DFT-r2SCAN run on Ti5FeIr6 (Immm, No. 71) finished: average Bader charge of Ti = 1.57 e, average Bader charge of Fe = 0.41 e, average Bader charge of Ir = -1.38 e
r2SCAN+U run on Li2Co3O6 (Cc) finished: average electron effective mass = 47.00 m_0
DFT-r2SCAN run on TiTaB4 (Immm) finished: bare Drude plasma energy = 7.04 eV, lowest bare plasma energy over all polarisations = 6.93 eV, lowest plasmon frequency = 23.49 eV, negative of the ratio of the real to the imaginary part of the permittivity at 633 nm = 0.38, solar absorptivity of the opaque material = 36 %, T_vis of a 10 nm film = 30 %
DFT-r2SCAN run on Ni5Rh2Cu2 (C2/m) finished: partial DOS of Ni 3d states at EF per eV and Ni atom = 0.90, partial DOS of Rh 4d states at EF per eV and Rh atom = 0.88, partial DOS of Cu 3d states at EF per eV and Cu atom = 0.22
DFT-HSE06 run on In2AsP (P-4m2) finished: calculated VBM–CBM gap = 0.89 eV
DFT-r2SCAN run on V5MoCr4 (P4/mmm, No. 123) finished: net spin moment = 0.00 μB/atom
r2SCAN+rVV10 run on C10H8MnO6 (C2/c, No. 15) finished: antiferromagnetic ordering temperature = 14 K, MFA critical temperature Tc = 36 K, TCW = -36 K, spin wave (SW) bandwidth WSW = 3.8 meV, maximum magnon velocity v_max = 2.0 km/s, smallest spin wave velocity = 0.69 km/s
DFT-r2SCAN run on BaAg2GaSn (P4/nmm, No. 129) finished: average Bader charge of Ba = 1.29 e, average Bader charge of Ag = -0.54 e, average Bader charge of Ga = -0.04 e, average Bader charge of Sn = -0.18 e
DFT-r2SCAN run on NbIr5 (Cmmm, No. 65), 193Ir nuclear gamma resonance (NGR) spectrum finished: mean IS (vs. metallic Ir) = 0.37 mm/s
DFT-r2SCAN run on Mg6Pd5Sn (Immm, No. 71) (remark: metallic, and in good metals electrons carry most of the heat) finished: ratio of bulk modulus to shear modulus = 3.17, longitudinal elastic wave velocity (vl) = 4.46 km/s, transverse sound velocity = 2.10 km/s, mean sound speed = 2.37 km/s, Debye characteristic temperature = 276 K, κph,min = 0.74 W m⁻¹ K⁻¹
r2SCAN shifted to the HSE06 gap run on ordered In0.5Al0.5BO3 (R-3, No. 148) finished: static index of refraction (electronic only) = 1.76, electronic part of the relative permittivity (εel) = 3.10, index of refraction at 589 nm = 1.78, Δn (long-wavelength limit) = 0.070, birefringence at a wavelength of 589 nm = 0.073, V-number = 67
DFT-r2SCAN run on ZrFe5Al7 (Imm2, No. 44) finished: formation energy = -0.36 eV atom⁻¹
DFT-r2SCAN run on Pt5Zn (Cmmm, No. 65) finished: stiffness coefficient c44 = 103 GPa, stiffness coefficient c55 = 99.3 GPa, stiffness coefficient c66 = 78.3 GPa
DFT-r2SCAN run on CsRb3Na8 (P3m1, No. 156) finished: cell volume per atom = 54.7 Å^3/atom
DFT-r2SCAN run on La3Sc2S7 (Cm, No. 8) finished: DOS at the Fermi level = 0.14 per eV per atom
r2SCAN+rVV10 run on In4Se3S2 (C2/m) finished: σ_abs/V for a small spherical nanoparticle in water at λ = 400–700 nm = 7.9 μm²/μm³, σ_abs/V for a small spherical nanoparticle in water at λ = 700–1350 nm = 19 μm²/μm³
DFT-r2SCAN run on WPdPt2 (P4/mmm, No. 123) finished: nearest-neighbour bond length d(W–Pt) = 2.72 Å, dNN(Pd–Pd) = 2.78 Å
r2SCAN+rVV10 run on C8H7NO4S (P-1) finished: stiffness coefficient c24 = -13.2 GPa, stiffness coefficient c25 = 4.4 GPa, stiffness coefficient c26 = -0.6 GPa, stiffness coefficient c34 = -9.3 GPa, stiffness coefficient c35 = 8.1 GPa, stiffness coefficient c36 = -2.4 GPa
DFT-r2SCAN run on Y2PtSi (P21/m, No. 11) finished: DOS at the Fermi level = 0.26 per eV per atom
DFT-r2SCAN run on CaZn11Ga (C2/m, No. 12) finished: average QTAIM atomic volume of Ca = 13.8 Å^3, average QTAIM atomic volume of Zn = 15.6 Å^3, average QTAIM atomic volume of Ga = 17.1 Å^3
r2SCAN+U shifted to the HSE06 gap run on FeZrF6 (Immm, No. 71) finished: a-axis refractive index at 589 nm = 1.47, refractive index at 589 nm for light polarized along b = 1.47, refractive index for 589 nm light polarised parallel to the c-axis = 1.48
DFT-r2SCAN run on Hf4PdGa (P4/mcc, No. 124) finished: electron occupation of the 5d subshell per hafnium atom = 3.0, EF-referenced center of mass of the occupied Hf 5d partial DOS = -1.53 eV, electron occupation of the 4d subshell per palladium atom = 9.1, EF-referenced center of mass of the occupied Pd 4d partial DOS = -4.19 eV, electron occupation of the 4s subshell per gallium atom = 1.0, EF-referenced center of mass of the occupied Ga 4s partial DOS = -6.76 eV
DFT-r2SCAN run on Ti3Nb (P63/mmc) finished: calculated VBM–CBM gap = 0.00 eV; vs expt.: Ti3Nb (phase not stated): band gap = 0 eV (a metal, no gap)
r2SCAN+U run on spinel cobalt orthogermanate finished: maximum spin moment within an atomic sphere = 2.61 μB; vs expt.: ordered moment = 3.2 μB (cubic, for Co, 4.2 K)